{"compound": "m-zirconium dioxide", "system": "Y–H complex (Y_Zr–H_i), charge -1, spin 1/2, about C1 symmetry, nucleus: Zr with 7 O at 2.14 to 2.26 Å and 1 H at 2.35 Å, with the most spin", "method": "hybrid DFT (HSE06)", "remark": "hardly checked against measurements for such a metal; this charge is never the stable one; much of the isotropic part may be the PAW potential's error; the isotropic part is numerically unsure by about 3 MHz; the orbital term is left out, and may be large; the isotropic part lacks core polarization", "isotropic ⁹¹Zr hyperfine coupling a [MHz]": 64.2}